Simulation summary

crystal	symmetry	case	functional	remark	result
a-InGaZnO (In:Ga:Zn = 4:2:3)	-	In atom (bonded to 6 O at 2.14 to 2.37 Å), quenched, defect-free, sample ID 1	r2SCAN	such values missed their lab check, which had only other elements; a learned potential made the glass	indium-115 quadrupolar coupling C_Q 175 MHz; η (EFG) 0.19
RP-phase Sr5Ti4O13	-	(001) film at +2% biaxial strain, space group Cmc21, the ideal Ruddlesden-Popper cell's axes a ≤ b, single domain at 0 K and fixed strain	PBEsol	the same calculation in r2SCAN+rVV10 missed its lab check; the cell is polar, so this may be a frozen ferroelectric's response	avg. static dielectric constant κ 62.7; out-of-plane static κ 36.3; static dielectric constant along a 75.9; static κ along the b axis 75.9; static dielectric constant along c 36.3
gas-phase reaction SeH(NHMe) → Se + MeNH2	-	-	CCSD(T)//PBE0-D3(BJ)	not checked against measurements	heat of reaction at 298 K (ΔH, negative if exothermic) 114.8 kJ mol⁻¹
gaseous OsF2⁺	-	sextet, cation of: osmium difluoride	PBE0-D3(BJ)//ωB97X-D3(BJ)	the doublet is spin-contaminated, so the true gap may differ much	ΔE_elec (doublet − sextet) 0.73 eV
H_i defect in amorphous In-Ga oxide, cation ratio In:Ga = 3:1	-	S4 (180-atom structural model)	r2SCAN	a learned potential made the glass; not checked against measurements; the RPA puts such levels lower in energy	(+1/-1) transition level below the conduction band minimum (most stable site for each charge state, hydride only for charge -1) -1.29 eV
gas-phase dissociative ionization e⁻ + Zr(NMe2)(OH)2 → Zr(NMe2)(OH) + OH⁺ + 2 e⁻	-	-	B2GP-PLYP-D3(BJ)//ωB97X-D3(BJ)	not checked against measurements; a ground state's spin is unsure	0 K thermochemical threshold energy 18.72 eV
amorphous In-Ga-Zn oxide (In:Ga:Zn = 3:1:2)	-	O atom (bonded to 1 In and 2 Ga; 3.15 Å from the defect) at an O vacancy (charge +2; the missing O was bonded to 2 In, 1 Ga and 1 Zn; nearest metals In at 2.1 Å, In at 2.3 Å, Ga at 2.4 Å, Zn at 2.9 Å and Ga at 3.3 Å)	r2SCAN	not checked against measurements; a learned potential made the glass; includes a lasting rearrangement of the glass; without the cell's charged background, about 0.2 eV higher per unit of positive charge; with the core hole its sign may differ	initial-state O 1s core-level binding energy shift relative to the O average in the defect-free film 0.12 eV; initial-state ΔBE(O 1s) vs. the same atom without the defect 0.07 eV
gas-phase DI channel e⁻ + SnF3I → 2e⁻ + SnF3⁺ + I	-	-	PBE0-D3(BJ)//ωB97X-D3(BJ)	not checked against measurements	0 K thermochemical threshold energy 12.63 eV
gas-phase reaction Lu(NEt2)3 → Lu(NHEt)(NEt2)2 + C2H4	-	-	ωB97M-V//PBE0-D3(BJ)	not checked against measurements	heat of reaction at 298 K (ΔH, negative if exothermic) 83.4 kJ mol⁻¹; ΔG_rxn at 298 K and 1 bar 30 kJ mol⁻¹; ΔG_rxn at 500 K and 1 bar -7 kJ mol⁻¹; ΔG_rxn at 700 K and 1 bar -43 kJ mol⁻¹
the gas-phase reaction Ni(MeCp)2 + HF → Ni(MeCp)F + MeCpH	-	-	PBE0-D3(BJ)	not checked against measurements; the saddle lies below the separated products; the barrier from the reactants' complex may be much higher	enthalpy of activation at 298 K (one step, relative to separated reactants) 50.0 kJ mol⁻¹; ΔS_act at 298 K, 1 bar (one step, reactants at infinite separation) -134 J/(mol K)
bixbyite Sc2O3	-	silicon incorporated on the scandium sublattice (Si_Sc), Wyckoff 24d, CN = 6 (O), d_avg = 2.12 Å, μi = μi(elemental phase)	rev-vdW-DF2 with HSE06 band edges	not checked against measurements	formation energy for EF in the middle of the band gap 3.32 eV; stable charge state q at midgap EF 1 e
gas-phase DEA channel CHF=CF + e⁻ → C2HF⁻ + F	-	parent molecule: 1,2-difluorovinyl radical	B2GP-PLYP-D3(BJ)//ωB97X-D3(BJ)	not checked against measurements	0 K thermochemical threshold energy 2.54 eV
wz-Al0.75Sc0.25N alloyed with P at an anion fraction of 4.17%	-	zero stress, one Al36Sc12P2N46 special quasirandom structure (SQS)	r2SCAN	the same calculation in r2SCAN+rVV10 missed its lab check	ε∞ perpendicular to c 5.01; ε∞,∥ 5.26
aqueous-phase, H2PO4⁻-mediated Si–N hydrolysis of the SiN_x cluster model Si(NH2)3-NH2	-	3 additional explicit water molecules, 1 M etchant, associative mechanism	ωB97M-V/SMD//B3LYP-D4	this method missed its lab check; ωB97M-V's Si-N barriers are far below those from measured etch rates	gas-phase electronic component of the free-energy barrier at 25 °C 60.1 kJ mol⁻¹; contribution of implicit solvation to the free energy of activation at 25 °C 11.0 kJ mol⁻¹; vibrational zero-point term in the activation Gibbs energy at T = 25 °C -2.1 kJ mol⁻¹; thermal enthalpy correction to ΔG‡ (excluding ZPE) at 25 °C -0.9 kJ mol⁻¹; entropic contribution (−TΔS‡) to the Gibbs free energy of activation at 25 °C 1.5 kJ mol⁻¹
breakup of the free SiH(NH2)⁻ ion into separated SiH and NH2⁻ fragments	-	-	ωB97M-V//ωB97X-D3(BJ)	not checked against measurements; more diffuse functions might bind the anion more; the ion is at best metastable	dissociation energy (T = 0 K) 3.75 eV
ZrN	Fm-3m, No. 225	freestanding [100]-oriented nanowire, 0.63 nm in diameter,, 12 atoms per unit cell, composition Zr6N6, T = 300 K, transport along the wire axis	r2SCAN	not checked against measurements	ballistic conductance Gb 4.00 G₀; ballistic conductance per unit area 0.983 ×10¹⁵ S/m²; (G_bal/A)/(G_bal/A)_bulk 0.937; σ/σ_bulk in the constant relaxation time approximation with τ = τ_bulk 0.735
aqueous-phase deprotonation [Rh(H2O)6]³⁺ → [Rh(OH)(H2O)5]²⁺ + H⁺	-	-	PBE0-D3(BJ)/SMD//B3LYP-D4 with no outer waters and a literature proton hydration energy	the same calculation in ωB97M-V/SMD missed its lab check; the method's mean absolute error on like measurements is 4.1 log units	acid ionization constant (pK_a) at 25 °C -3.1
otherwise bare NiSi(010) slab (Pnma, with b the smallest lattice parameter) carrying 21.3 H adatoms per nm²	-	reaction H(g) → H(surface), A = 1.13 nm² per surface cell	RPBE//r2SCAN+rVV10	not checked against measurements; a rebuilt layer, which a real surface needn't reach; the starting surface has a lower form	mean energy change of the reaction on going from zero to this coverage -2.32 eV
diamond cubic Si	-	aluminum–nitrogen complex (Al_Si–N_Si), charge -1, spin 1/2, about Cs symmetry, nucleus: Si with 3 Si at 2.33 Å, with the most spin	DD-PBE0 on HSE06 geometries	the isotropic part lacks core polarization	²⁹Si isotropic hyperfine coupling constant -224 MHz; ²⁹Si dipolar hyperfine coupling T (A∥ = a_iso + 2T) -53.8 MHz
NbGa3	I4/mmm, No. 139	structure optimized with r2SCAN	HSE06	-	average Fermi velocity 5.93 ×10⁵ m/s
amorphous InGaZnO4 (cooled at 270 K/ps)	-	In atom (bonded to 6 O; 2.68 Å from the defect) at interstitial H (charge +1; as a hydroxyl; nearest metals In at 2.6 Å, In at 2.7 Å, In at 2.8 Å, Ga at 2.8 Å and Zn at 2.9 Å)	r2SCAN	not checked against measurements; a learned potential made the glass; includes a lasting rearrangement of the glass; without the cell's charged background, about 0.2 eV higher per unit of positive charge; with the core hole its sign may differ	initial-state In 1s core-level binding energy shift relative to the In average in the defect-free film 0.13 eV; initial-state ΔBE(In 1s) vs. the same atom without the defect 0.21 eV
Ni3ZnB2	C2/m, No. 12	crystal structure from r²SCAN, cell edges b, c, a in order of increasing length	LAK + Boltzmann transport with a constant relaxation time	the same calculation in r2SCAN missed its lab check on Hall coefficients for a constant mean free path	ordinary ⟨RH⟩ (295 K, B → 0, orientation average) 0.952 ×10⁻¹⁰ m³/C
B-Ta2O5	C2/c, No. 15	arsenic interstitial (As_i), chemical potentials referenced to the elemental phases	r2SCAN with HSE06 band edges	a lower state may be missing; an unsure finite-size correction; not checked against measurements	formation energy for EF in the middle of the band gap 0.64 eV; stable charge state q at midgap EF 5 e
4H-SiC	-	cobalt incorporated on the silicon sublattice (Co_Si), at the h site of Si, total magnetic moment 1 μ_B for q = 0 and 2 μ_B for q = -1, metastable configuration for q = -1	DD-r2SCAN	-	transition level ε(0/1−) measured from the VBM 1.42 eV; transition level ε(0/1−) measured down from the CBM 2.08 eV
first intermediate in the aqueous cleavage of the Si-O bond of Si(OSiH3)2(OCH3)-OSiH3 (a cluster model of SiO2) by acid hydrolysis with H3O⁺	-	3 further explicit waters, etchant at 1 mol/L, associative path; at this point: adduct	B3LYP-D4/C-PCM	-	Si–O distance to the leaving group 1.632 Å
clean AlAs(110)	-	band of the rock of CH3 bonded to C (mixed with the C-C stretch of CH3 bonded to C; the 3rd highest in wavenumber of 3 such; 3 modes per cell) at the reacting site after the step AsH2C(CH3)3(g) → AsHC(CH3)3* + H* (at two bonded surface atoms (bare Al and bare As)), A_cell = 1.4 nm²	r2SCAN+rVV10	not checked against measurements; the product may have lower forms	integrated IR absorption intensity per cell, polarised along the surface normal 0.1 km/mol
one added water molecule (whole or as two hydroxyls) in amorphous In-Ga oxide (In:Ga = 2:1)	-	at a site beside a void where it rests at charge 0 as two hydroxyls, with O bonded to Ga at 2.00 Å, In at 2.18 Å, In at 2.24 Å, and O bonded to In at 2.27 Å, In at 2.27 Å, In at 2.39 Å	HSE06	a learned potential made the glass; not checked against measurements, and a related check on crystals missed; one site in one model	E(2 OH) − E(intact molecule) -1.07 eV
Mo	Im-3m, No. 229	H_i-N_i defect pair, cell with 108 lattice sites, solute–solute distance 3.22 Å, 1 bridging host atom, H 4-fold and N 6-fold coordinated to Mo	PBEsol on rescaled r2SCAN geometries	not checked against measurements; the interaction reaches far, so further shells and periodic images may matter	binding energy (positive for attraction) 0.051 eV
disordered RuO2 layer on Ru(0001), with 3.8 OH per nm² (a model of ruthenium's native oxide) versus amorphous SiO2 with 4.1 OH per nm²	-	initial uptake of HfCl4 after the inhibitor bis(dimethylamino)dimethylsilane (100 Pa; a full layer wherever it stays), precursor partial pressure 10 Pa	transition-state theory on optB88-vdW//r2SCAN+rVV10 (no better than guessing on published processes)	r2SCAN+rVV10 missed its lab check on sticking probabilities; first steps on ideal surfaces, not a film's selectivity; one patch of a glass that a learned potential made; the limits are for a further step that takes 1 s or no time; the slab has a lower form; this approach missed its lab check on selectivity; uptake on SiO2 is rough; uptake on oxidised Ru is rough	lower limit of log10 of the uptake rate on oxidised Ru over that on SiO2 at 250 °C -3.5; lower limit of log10 of the uptake rate on oxidised Ru over that on SiO2 at 350 °C -5.3; upper bound on log10(rox-Ru/r_SiO2) at 250 °C 0.4; upper bound on log10(rox-Ru/r_SiO2) at 350 °C 0.9
Hf(NEtMe)4 adsorbed on fluorinated monoclinic ZrO2(-111), with 18.0 F per nm²	-	coverage 0.75 per nm², intact	rev-vdW-DF2//r2SCAN+rVV10	not checked against measurements; partly dissociated, with a bond stretched by over 18%; the surface is metastable, as it has a lower form; a bond of the surface opens	adsorption energy E_ads (negative = exothermic) -1.36 eV
otherwise unpassivated Si(001)-(2×1)	-	reaction Cl* + H* → HCl(g) (recombinative desorption) at the two atoms of one dimer (Si-Cl and Ge-H), lateral cell area of 2.36 nm²	rev-vdW-DF2//r2SCAN+rVV10	r2SCAN+rVV10 missed its lab check on barriers; a lower path may exist; no saddle was found	barrier height 2.16 eV
adsorbate-free Rh(111)	-	O atom (bonded to 3 Rh of the surface) of reacted RuO4 (split into O3Ru (on Rh) and O (on Rh)), 1.01 nm⁻² coverage	r2SCAN on r2SCAN+rVV10 geometries	other products may be lower	ground-state Bader charge of O -0.74 e; Bader charge on O in the core-hole state, including the charge of the hole -0.61 e; increase in the adsorbate's Bader electron population with the core hole (an overestimate of the charge transfer) 0.90